Simulation summary

HSE06 gives RhPt<sub>4</sub> (space group R-3m) an average DOS within approximately ±0.4 eV of the Fermi level of 1.176 states/eV per atom.
HSE06 gives La<sub>2</sub>Rh<sub>3</sub>NiAs<sub>4</sub> (space group P-4m2) an average DOS within approximately ±0.4 eV of the Fermi level of 0.449 states/eV per atom.
HSE06 predicts that a Li-for-Zn substitution in HfCu<sub>4</sub>Zn<sub>4</sub> (space group I4/mmm) (1 of 12 replaced) has an average DOS within approximately ±0.4 eV of the Fermi level of 0.258 states/eV per atom.
DD-r2SCANH gives Mg<sub>2</sub>CuAs<sub>2</sub>O<sub>8</sub> (space group P-1) a theoretical widest gap in the density of states around E<sub>F</sub> of 6.103 eV, a theoretical E<sub>LUMO</sub> − E<sub>HOMO</sub> of 6.103 eV and a maximum atom-resolved spin moment of 0.792 Bohr magnetons.
HISS+SOC predicts that the (010) surface of SrV2O6 (space group C2/m) (3.6 Å film) has an electron affinity (EA) of 4.01 eV.
r2SCAN+SOC predicts that a (110)-oriented TiTaNbIr surface (space group F-43m) (6.7 Å thick) has a vacuum work function of 4.49 eV.
MS2 gives Y2Ge3 (space group C2/m) an average DOS within approximately ±0.4 eV of the Fermi level of 0.365 states/eV per atom.
PBEsol gives a (010)-oriented Rb<sub>2</sub>AgNbS<sub>4</sub> surface (space group Fddd) (10.1 Å thick) an electron affinity (EA) of 3.50 eV.
r2SCAN predicts that Hf<sub>4</sub>Pt<sub>4</sub>AlInSb<sub>2</sub> (space group I-4) has an incompressibility of 152 GPa.
PBEsol predicts that Y3Sb2Se (space group P-3m1) has a wavenumber of the lowest-lying optical phonon at the Brillouin zone centre (negative if imaginary) of 86.63 1/cm.
r2SCAN+rVV10 predicts that a Pb-for-Bi substitution (site 2 of 2) in GeBi<sub>4</sub>Se<sub>7</sub> (space group P-3m1) (1 of 12 replaced) has a ΔE<sub>sub</sub> of 0.27 eV.
r2SCAN gives a neutral vacant Zn site in Ca<sub>2</sub>LaZn<sub>2</sub>Ga<sub>2</sub> (space group R-3m) (simulation box of 28 atoms) an average displacement of first-nearest-neighbor atoms away from the defect site of 0.075 Å and a maximum host-atom displacement of 0.145 Å.
PBEsol predicts that the (010) surface of Zn4SSe3 (space group Cm) (3.9 Å film) has an electron affinity (EA) of 3.32 eV.
HSE06 gives HfZn<sub>3</sub>Ga<sub>3</sub> (space group R-3m) a formation energy of -0.21 eV atom⁻¹.
LDA predicts that the (110) surface of Au3Cu (space group Pmmm) (8.1 Å film) has an average DOS within approximately ±0.2 eV of the Fermi level of 0.363 states/eV per atom.
HSE06 gives SrCaSnO<sub>4</sub> (space group Cmcm) an average nearest-neighbor distance for calcium atoms of 2.247 Å.
MS-PBEl predicts that Pd substituting for Pt in BaPt2Al2 (space group I4/mmm) (25% Pd) has an average DOS within approximately ±0.4 eV of the Fermi level of 0.469 states/eV per atom.
HSE06+D3(BJ) gives a Br-for-Te substitution (site 2 of 2) in WMoSe<sub>2</sub>Te<sub>2</sub> (space group P-3m1) (1 of 16 replaced) a theoretical E<sub>LUMO</sub> − E<sub>HOMO</sub> of 0.000 eV.
HISS predicts that a (110)-oriented Rh<sub>2</sub>CoAl<sub>3</sub> surface (space group P4/mmm) (8.3 Å thick) has an average DOS within approximately ±0.2 eV of the Fermi level of 0.219 states/eV per atom, a spin polarization near E<sub>F</sub> of 0.80 % and a maximum atom-resolved spin moment of 1.652 Bohr magnetons.
vdW-DF3-opt1 predicts that a (100)-oriented MgZr<sub>3</sub>N<sub>4</sub> surface (space group I4/mmm) (11.3 Å thick) has a vacuum work function of 2.53 eV.
r2SCAN gives InAlGaAs<sub>2</sub>Sb (space group P1) a ρ of 5.026 g/cc, a mean NN distance of 2.517 Å, a lattice parameter a of 7.286 Å, a b-axis lattice constant of 7.314 Å, a cell parameter along the c axis of 7.325 Å and an average distance from Al to its 4 nearest neighbors of 2.542 Å.
PET-OMat-S (machine-learned potential) predicts that BaSr3Si6 (space group Amm2) has a formation energy of -0.38 eV atom⁻¹.
PBEsol gives V<sub>4</sub>Co<sub>3</sub>Os (space group Im-3m) an average DOS within approximately ±0.4 eV of the Fermi level of 1.113 states/eV per atom, a spin polarization near E<sub>F</sub> of 30.53 %, an isotropic shear modulus μ (Hill approximation) of 83.88 GPa, an aggregate Young's modulus Y (VRH) of 226.1 GPa, a maximum atom-resolved spin moment of 1.249 Bohr magnetons and a magnetocrystalline anisotropy K per atom (K > 0 for an easy axis) of 0.000 meV/atom.
PBEsol predicts that a (100)-oriented SrRuGe<sub>3</sub> surface (space group I4mm) (13.3 Å thick) has an average DOS within approximately ±0.2 eV of the Fermi level of 0.581 states/eV per atom.